First-principles data

bare (10-10) face of AlN, I atom (bonded to Si, and to Al of the surface) of intact adsorbed SiH2I2, 1.08 nm⁻² coverage by HSE06 ΔSCF on r2SCAN+rVV10 geometries (remark: its lab check passed, but had no case like this; at best metastable, as a reacted form is lower) => I 3d5/2 core ionization energy (relative to the vacuum level of the surface with no adsorbate, calibrated using one experimental peak) 624.86 eV
monoclinic HfO2, N(i)-Ti(Hf), total spin moment of 1 μB in the -2 charge state and 0 μB in the -3 charge state, with a metastable structure in the -2 charge state by DD-r2SCAN (remark: one charge is never the lowest (negative U); the same atoms are lower as another defect; the host also self-traps holes; such values missed their lab check) => photon energy of vertical emission on hole capture at charge -3, if radiative 1.47 eV, vertical photoionization energy for hole emission from charge state -2 5.04 eV
a 4-atom In cluster on monolayer 1T-PtSe2, lowest form found, unreacted with the surface by rev-vdW-DF2 (remark: the same calculation in r2SCAN+rVV10 missed its lab check) => binding energy per atom relative to isolated adatoms (positive = bound) 0.07 eV, energy to remove one atom from the cluster as an isolated adatom 0.20 eV, average energy per atom needed to remove all atoms of the cluster from the surface to vacuum as free atoms 1.89 eV, energy required to break up into separate 2- and 2-atom clusters on the surface 0.36 eV
wurtzite GaN with In on 8.33% of the cation sites, (0001) film at +2% biaxial strain, one quasi-random Ga44In4N48 cell, uniform polarization reversal through the layered hexagonal structure by LDA (remark: not checked against measurements) => polarization switching barrier 471.0 meV per formula unit, total energy change on polarization reversal with the dopant configuration frozen 0.0 meV per formula unit, spontaneous polarization Ps (half the switched charge along c) 126.1 μC/cm²
near-interface oxygen interstitial in a-Al2O3/bixbyite-In2O3(001), 2.7 Å into the amorphous Al2O3 from interface 2, bonded to 1 Al + 1 In + 1 O at charge +2, bonded to 3 Al at charge -2, Fermi level at the VBM of bixbyite In2O3, against O2 molecules by HSE06 (remark: one site in one model; its depth differs with its charge; not checked against measurements) => ΔEf, charge state +1 -0.17 eV
As dangling bond (backed by two Ga and one Al) with added NH2 near the interface of Al2O3 on As-terminated GaAs(001), in GaAs, 1.0 Å from the lower As-terminated GaAs(001)/Al2O3 interface (no. 2) by HSE06 (remark: one site in one model; the site was built around H, so may be tight; a lower structure may be missing; the passivant also bonds to other atoms; not checked against measurements) => passivation reaction energy (negative = exothermic) with N2 and H2 molecules as reservoirs, EF at mid-gap of GaAs -0.85 eV, passivation energy ΔE_pass with NH3 as precursor and 1/2 H2 as by-product (negative = exothermic), EF at midgap of GaAs 0.26 eV
SrO-terminated, hydroxylated and reconstructed tetragonal SrTiO3(001) surface with two-Sr-bridging OH and lattice OH, after exchanging 5.0 OH per nm² for Br, reaction OH(surface) + 1/2 Br2(g) → Br(surface) + 1/2 O2(g) + 1/2 H2(g), 1.21 nm^2 surface supercell by r2SCAN+rVV10 (remark: not checked against measurements; a rebuilt layer, which a real surface needn't reach) => coverage-averaged reaction energy, 0 → this coverage 1.10 eV
Ti [P6_3/mmc], freestanding 2.9-nm-thick (10-11)-oriented thin film, 26-atomic-layer slab, both surfaces Ti-terminated and cut 0.37 Å above the next layer, T = 300 K, transport along [1-210], projected onto atomic spheres by r2SCAN (remark: magnetic here, unlike the bulk, perhaps spuriously; functionals differ widely on its moments) => G_layer/G_total (ballistic, layer 13 from the top) 4.3 %, G_layer/G_total (ballistic, layer 14 from the top) 4.2 %, G_layer/G_total (ballistic, layer 15 from the top) 4.1 %, G_layer/G_total (ballistic, layer 16 from the top) 4.1 %, G_layer/G_total (ballistic, layer 17 from the top) 4.1 %, G_layer/G_total (ballistic, layer 18 from the top) 4.2 %
Ta2C [P-3m1], Be(i) diffusion by r2SCAN (remark: not checked against measurements) => Em in the (001) plane 3.30 eV, upper limit on the migration energy for diffusion in all three dimensions 4.39 eV, solution energy at the highest saddle point, relative to bulk Be 5.22 eV
H interstitial in amorphous SnO2, sample-averaged value by HSE06 + transition-state theory with r2SCAN prefactors (remark: a learned potential made the glass; the activation energy is too high, to judge by measurements on In-Ga-Zn oxides) => activation energy of the defect diffusion coefficient, charge +1, 100–400 °C 1.26 eV
bare monoclinic ZrO2(-111), surface Zr atom (bonded to 6 O, and to O of the adsorbate; 0.8 Å below the adsorbate-free surface's top heavy atom) beside adsorbed atomic O, coverage 0.75 per nm² by r2SCAN ΔSCF on r2SCAN+rVV10 geometries (remark: its lab check passed, but had no case like this; less sure for a transition metal in a compound) => XPS chemical shift of Zr 3d5/2 from the substrate component -0.11 eV, Zr 3d5/2 XPS shift due to initial-state effects, measured from the substrate's own peak -0.25 eV, relaxation contribution to the Zr 3d5/2 chemical shift with respect to the substrate peak 0.14 eV
hydrogenated amorphous silicon carbide (SiC:H) with 42% H (modelled as Si40C44H60), reaction Si-C + HBr → Si-Br + H-C of one molecule with one Si-C bond, lowest found in a search over such bonds by r2SCAN+rVV10 (remark: this method missed its lab check on reaction energies; the glass is a bond-switching model) => reaction energy ΔE referenced to the isolated molecule and the bare glass, negative if favorable -1.53 eV
monoclinic Ga2O3, Fe(Ga)-F(O), charge 0, spin 2, on the O site with 3 Ga at a mean 1.91 Å and the Ga site with 6 O at a mean 2.00 Å, about C1 symmetry, nucleus: O with 2 Ga at 1.80 to 1.90 Å and 1 Fe at 2.06 Å, 2.06 Å from the atom with the most spin by HSE06 => ¹⁷O hyperfine coupling (Axx + Ayy + Azz)/3 -11.4 MHz, electron–nuclear dipolar coupling constant T for ¹⁷O (A∥ = A_iso + 2T) -1.77 MHz, oxygen-17 quadrupole coupling constant (QCC) -4.48 MHz, asymmetry parameter η 0.80, Voronoi spin population of the atom 0.047 electrons, integrated s spin density inside the atomic PAW sphere 0.005 electrons
sapphire (Al2O3), Ir(Al) defect, charge +3, spin 3/2, about C3 symmetry, nucleus: O with 4 Al at 1.84 to 2.03 Å, 3.49 Å from the atom with the most spin, mean of 3 alike by DD-PBE0 on HSE06 geometries => ¹⁷O hyperfine coupling (Axx + Ayy + Azz)/3 -1.38 MHz, electron–nuclear dipolar coupling constant T for ¹⁷O (A∥ = A_iso + 2T) -1.30 MHz, oxygen-17 quadrupole coupling constant (QCC) 2.11 MHz, Voronoi spin population of the atom 0.017 electrons
amorphous In-Zn-O with In:Zn = 1:2, 48 Zn atoms, defect-free, melt-quenched sample 6 by LAK on r2SCAN geometries (remark: such values missed their lab check; a learned potential made the glass) => absolute zinc-67 quadrupolar coupling C_Q averaged over all zinc atoms 19.6 MHz, average absolute ⁶⁷Zn NQCC (C_Q) across the 42 sites bonded to 4 O atoms 20.2 MHz, average absolute ⁶⁷Zn NQCC (C_Q) across the 6 sites bonded to 5 O atoms 15.4 MHz
HfZrO4 [Pc], V(O)-Mg(Hf), polar orthorhombic phase, Hf and Zr in alternate (001) planes, charge -1, spin 1/2, on the O site with 2 Hf and 1 Zr at a mean 2.11 Å, about C1 symmetry, nucleus: Zr with 6 O at 2.02 to 2.23 Å, with the most spin by HSE06 => f-electron spin density integrated over the atomic PAW sphere 0.001 electrons
subsurface interstitial N under the Mo(100) surface, the most weakly bound atom of an adsorbed layer of 5.0 N atoms/nm² (4 per cell), with the others left on the surface, most stable site 2.15 to 4.3 Å deep by rev-vdW-DF2 => maximum displacement of a substrate atom due to all N atoms in the supercell 0.63 angstrom, total strain energy of the substrate in the simulation cell, arising from all its N atoms 2.10 eV
GaN(0001) surface with 3/4 of the topmost Ga atoms terminated by OH and the remaining 1/4 by H2O, C atom (in C2H5Zn; bonded to 3 H and C) of the adsorbed product of the step O-H* + ZnEt2 → O-ZnEt* + C2H6, 0.95 nm⁻² coverage by r2SCAN ΔSCF on r2SCAN+rVV10 geometries (remark: its lab check passed, but had no case like this; the slab has an unscreened polarization field; the surface is metastable, as it has a lower form; the slab's own field lowers the top's lines by roughly 0.2 eV against the substrate's; the product may have lower forms) => C 1s core ionization energy (relative to the vacuum level of the surface with no adsorbate, calibrated using one experimental peak) 289.08 eV
α-AlF3(01-12) with one added AlF3 unit, ligand transfer F* + B(CH3)3 → CH3* + BF(CH3)2, which hands CH3 to the added Al atom (originally bonded to 5 F), 1.92 nm² cell by ωB97M-V//r2SCAN+rVV10 (remark: r2SCAN+rVV10 missed its lab check on barriers; a higher saddle may lie on the way; the saddle covers only a later part of the step) => reaction barrier with respect to the adsorbed reactant 1.36 eV, energy of the transition state relative to the isolated reactants 0.67 eV, overall activation energy with desorption included, taken as the largest climb from any state to a later one 1.36 eV
wurtzite-type Zn0.67Mg0.33O(0001) capacitor with Ni-terminated NiAl(001) electrodes at zero bias, 8 cation monolayers, alloy ordered with zigzag chains of the minor cation, misfit taken up by straining the CsCl-type NiAl, atomically abrupt interfaces, no domain walls by r2SCAN+rVV10 (remark: not checked against measurements; a band edge is near the Fermi level in r2SCAN+rVV10, so carriers may spill into the film) => out-of-plane electric field Ez inside the film (negative if antiparallel to P) 2.5 MV/cm
amorphous In-Ga-O with In:Ga = 1:1, Ga atom (bonded to 5 O; 3.58 Å from the defect) at an O vacancy (charge +2; the missing O was bonded to 1 In and 3 Ga; nearest metals Ga at 2.2 Å, Ga at 2.3 Å, Ga at 2.3 Å, In at 2.7 Å and Ga at 3.0 Å) by r2SCAN (remark: not checked against measurements; a learned potential made the glass; without the cell's charged background, about 0.2 eV higher per unit of positive charge; with the core hole its sign may differ) => initial-state Ga 1s core-level shift (CLS) from the mean Ga binding energy in the defect-free film 0.19 eV, Ga 1s BE shift (initial state only, same atom, defective minus pristine) 0.30 eV
third transition state in the aqueous cleavage of the Si-Si bond of Si(OH)3-SiH(SiH3)2 (a cluster model of silicon) by HF, 3 further explicit waters, etchant at 1 mol/L, associative path; at this point: H transfer by ωB97M-V/SMD//B3LYP-D4 => q_IAO(central Si) 2.00 e, intrinsic atomic orbital (IAO) charge of the departing silicon -0.30 e
N DB with two Si back bonds near the Si4O5N2/(001) Si interface, 3.7 Å into the amorphous Si4O5N2 from interface 2, total charge +1, reaction: N-H → bare N + H on a nearby anion by r2SCAN + harmonic transition-state theory (remark: one path at one site in one model; a carrier stays in the bands, so the reacting atoms have another charge; only H's modes are counted; no tunnelling; not checked against measurements) => forward kinetic isotope effect, kH/kD, at 125 °C 2.7, forward kinetic isotope effect, kH/kD, at 400 °C 2.0
hydroxylated wurtzite ZnO(10-10) with 3.0 terminal OH, 3.0 bridging OH and 3.0 H2O per nm², reaction O-H* + SiCl4 → O-SiCl3* + HCl (first ligand exchange), periodic surface cell, 1.34 nm² by r2SCAN+rVV10 (remark: this method missed its lab check on barriers; a barrierless path may exist; a higher saddle may lie on the way; a lower path may exist; the saddle covers only part of the step) => activation barrier relative to an intermediate 1.87 eV, apparent activation energy (TS relative to the separated reactants) 0.29 eV, reverse barrier relative to an intermediate state 1.45 eV
hydroxylated α-cristobalite SiO2(101) surface with a single-silanol density of 4.9 OH/nm², etch step (*NH)3SiF + HF(g) + HF(g) → (*NH)2SiF2 + *NH2 + HF(g) (HF breaking the Si-N back bond, with a second HF as the proton's relay; NH in place of three of the site's O neighbours), 1.63 nm^2 surface supercell by r2SCAN+rVV10 (remark: not checked against measurements; a proton is already shared or passed in the adsorbed state) => initial-state coadsorption energy E_coads for both molecules (negative values indicate binding) -1.21 eV
zincblende SiGe, Ag(Si) defect, ordered compound, not a random alloy, M_tot(q = -1) = 2 μB, M_tot(q = -2) = 1 μB by HISS (remark: the spin is unsure; such values missed their lab check) => emission linewidth at 0 K for electron capture by the -1 charge state 0.10 eV, emission linewidth at 0 K for hole capture by the -2 charge state 0.10 eV
the reaction CH3OH* → CH2OH* + H* on Mo/Si-terminated tetragonal MoSi2(110) by harmonic transition-state theory on RPBE//rev-vdW-DF2 (remark: the barrier may be too low, as DFT didn't follow the whole path) => lg(k_fwd/s⁻¹) at 200 °C 0.1, lg(k_fwd/s⁻¹) at 300 °C 2.3, lg(k_fwd/s⁻¹) at 400 °C 3.8, log10 kb (s⁻¹ per site, unit coverages) at 300 °C 7.5, log10 of the reactive sticking coefficient at 300 °C -12.0
F-43m SiGe with [Cd_Si] = 1.5×10²¹ cm⁻³ (6.25% of Si sites), ordered alloy, neutral dopants in a periodic supercell, undoped r2SCAN lattice parameters, without SOC by r2SCAN (remark: not checked against measurements) => Fermi energy measured down from the top of the valence band in the dopant-free host with as many holes and a uniform neutralizing background 0.668 eV
HfSiO4 in the amorphous state, reaction Hf-O + CH3OH → Hf-OCH3 + H-O of one molecule with one Hf-O bond, one site selected for low TS energy, d(Hf–O) = 2 Å, ∠Hf–O–Si = 164°, attacked Hf with 6 O neighbors, leaving O with 1 Si and 1 Hf by r2SCAN+rVV10 (remark: barely checked against measurements; a learned potential made the glass; other bonds change too; probably about 0.2 eV too low, to judge by coupled cluster on molecules; the search is unsure in glasses with a metal; includes the molecule's move from another atom, where it may react more easily) => ETS − E(lowest state of the molecule beside the bond) 0.35 eV
the aqueous cleavage of the Ta-O bond of TaO(OH)2-OTaO(OH)2 (a cluster model of Ta2O5) by HF, 2 further explicit waters, etchant at 1 mol/L, a path on which the metal first binds the new group by ωB97M-V/SMD//B3LYP-D4 (remark: this method missed its lab check; the vibrations don't confirm a saddle; the metal has fewer neighbors than in many solids, so may react far more easily than its film; the metal may hold too few waters; ωB97M-V's barriers on metals are below measured ones; forms with a further bridge, which can be much lower, were left out) => ΔE‡_elec(gas) contribution to ΔG‡ (25 °C) 50.8 kJ mol⁻¹, contribution of implicit solvation to the free energy of activation at 25 °C 20.8 kJ mol⁻¹, ΔZPVE term in ΔG‡ (25 °C) -4.2 kJ mol⁻¹, thermal enthalpy term ΔH‡_therm of the Gibbs energy of activation at 25 °C -1.4 kJ mol⁻¹, entropy correction (-TΔS) to the Gibbs activation energy at 25 °C 1.0 kJ mol⁻¹
4H-SiC, F(i)-Mg(Si), minimum-energy configuration at every charge state by HSEsol (remark: not checked against measurements) => minimum principal component of the elastic dipole tensor, charge state -1, Fermi level at the valence band maximum (positive for expansion) 17.6 eV, median eigenvalue of Pij for q = -1 and EF = Ev (positive = lattice expansion) 18.1 eV, P1 in the -1 charge state for EF = Ev (elastic dipole principal values ordered P1 ≥ P2 ≥ P3, positive for dilatation of the crystal) 33.4 eV
NH3-assisted Si-N hydrolysis step in aqueous etching of SiCN (modeled by the Si(CH3)(OH)2-NHSiH3 cluster), 3 additional explicit H₂O, etchant at 1 mol L⁻¹, associative reaction path by r2SCAN-D4/SMD//B3LYP-D4 (remark: this method missed its lab check; in ωB97M-V/SMD it lies below a neighboring minimum, so is no barrier from that side) => G(TS3, Si-N breaking) − ΣG(isolated reactants) at 25 °C 35.5 kJ mol⁻¹